1. gas-phase ion-pair formation e⁻ + SnCl3(NMe2) → SnCl3⁻ + NMe2⁺ + e⁻: PBE0-D3(BJ)//ωB97X-D3(BJ) (remark: not checked against measurements; a ground state's spin is unsure; the ion is taken intact, though it has a lower isomer) 0 K thermochemical threshold energy 7.02 eV
2. Cu at the Ir(111)/TaN(0001) coincidence interface with Ta-terminated WC-type TaN, one solute atom per 1.02 nm², with TaN strained 2.7% and 2.7% to fit a 16:13 surface-cell match at 13.9° rotation: RPBE (remark: the same calculation in r2SCAN missed its lab check; an idealized interface, with no sites tried inside the TaN; the conductor would break within itself first) solute-induced change in the work of separation per solute atom in the Rice-Wang model, solute on the Ir side after fracture (negative = embrittling) -0.18 eV
3. Y-doped wurtzite Al0.75Sc0.25N with Y on 8.33% of cation sites, Al32Sc12Y4N48 SQS (one configuration), (0001) film strained biaxially by 0%, homogeneous +P to -P or reverse switching through the layered hexagonal structure: LDA (remark: not checked against measurements) energy barrier to polarisation reversal, ΔEb 228.8 meV per formula unit, energy of the polarization-reversed state with respect to the starting state, for a fixed dopant arrangement 13.7 meV per formula unit
4. In-Ga-Zn oxide (amorphous, 2:2:1 metal atomic ratio), O atom (bonded to 1 In and 2 Ga; 2.99 Å from the defect) at interstitial H (charge -1; as a hydroxyl; nearest metals In at 2.6 Å, In at 2.8 Å, In at 2.9 Å, Ga at 3.0 Å and In at 3.1 Å): r2SCAN (remark: such values missed their lab check; a learned potential made the glass; the structure isn't a minimum in HSE06; metals trap two of the electrons, and in HSE06 such forms are almost never as stable as charge +1; includes a lasting rearrangement of the glass) ¹⁷O NMR quadrupolar coupling parameter C_Q 5.43 MHz, quadrupolar asymmetry 0.16
5. gaseous SbF5, name: antimony pentafluoride: binary-encounter-Bethe (BEB) theory on Hartree-Fock orbitals with an ωB97M-V threshold (remark: not checked against measurements; its ionization threshold is unsure) peak electron-impact total ionization cross section (TICS) 7.27 Å², peak position of the electron-impact ionization cross section 124 eV
6. Mo (Im-3m), bound vacancy–fluorine pair, F coordination: 5 Mo, incl. E_f(vacancy), F source: HF, H2 released: r2SCAN (remark: not checked against measurements) energy of solution ΔE_sol (ZPE not included) 3.87 eV, zero-point-corrected energy of solution ΔE_sol 3.80 eV
7. Co (P6_3/mmc), under uniaxial compression along [10-10], all other stress components relaxed: PBEsol lateral strain ε_lat normal to the plane containing the load axis and [-12-10] at 9% longitudinal compressive strain -0.1 %, lateral strain ε_lat normal to the plane containing the load axis and [-12-10] at 9.2% longitudinal compressive strain -0.3 %, lateral strain ε_lat normal to the plane containing the load axis and [-12-10] at 9.5% longitudinal compressive strain -0.5 %, lateral strain ε_lat normal to the plane containing the load axis and [-12-10] at 10% longitudinal compressive strain -2.0 %
8. aqueous conversion of [Co(C3H6NO2)(H2O)4]⁺ (octahedral, quartet, ligand bound by 1 amine N and 1 carboxyl O) to [Co(C3H6NO2)(H2O)5]⁺ (octahedral, quartet, ligand bound by 1 amine N), balanced by liquid water; ligand, in any protonation state: L-alaninate: r2SCAN-D4/SMD//B3LYP-D4 with no outer waters (remark: not checked against measurements) standard Gibbs free energy change at 25 °C 35.4 kJ/mol
9. aqueous cleavage of the In-O bond of [In(OH)3-OSi(OH)3]⁻ (a cluster model of a silicate of In) by water, pure-water hydrolysis, 3 explicit water molecules added: r2SCAN-D4/SMD//B3LYP-D4 (remark: this method missed its lab check; includes the metal's uptake of water; the metal may hold too few waters; forms with a further bridge, which can be much lower, were left out) reactant-complex free energy at 25 °C, referenced to the free reactants -14.6 kJ/mol, Gibbs free energy of activation for In–O bond cleavage at 25 °C relative to the separated reactants 9.3 kJ/mol, product-complex free energy at 25 °C, referenced to the free reactants -2.2 kJ/mol
10. gas-phase reaction SiFI3 → SiFI2 + I: RPBE//PBE0-D3(BJ) ΔrH(298 K) 241.3 kJ/mol
11. short-circuited W(110)/Hf0.5Zr0.5O2(001)/W(110) capacitor with a polar Pca2_1 film, 8 cation planes thick, ordered alloy, bcc W strained to fit the film, abrupt single-domain model, polarization counted from cubic fluorite, with 1/2 H added for each outermost cation at its top interface, at the bottom electrode: LDA on r2SCAN+rVV10 geometries (remark: the same calculation in r2SCAN+rVV10 missed its lab check; includes any change in the interface's bonding) ferroelectric modulation of the electron barrier height (polarisation away from minus towards the electrode) -0.26 eV
12. gaseous WCl3⁻, quintet, anion of: tungsten trichloride: ωB97X-D3(BJ) harmonic frequency ω_1 (of 6 modes, lowest first) 56 cm^-1, harmonic frequency ω_2 (of 6 modes, lowest first) 75 cm^-1, harmonic frequency ω_3 (of 6 modes, lowest first) 118 cm^-1, harmonic frequency ω_4 (of 6 modes, lowest first) 316 cm^-1, harmonic frequency ω_5 (of 6 modes, lowest first) 317 cm^-1, harmonic frequency ω_6 (of 6 modes, lowest first) 331 cm^-1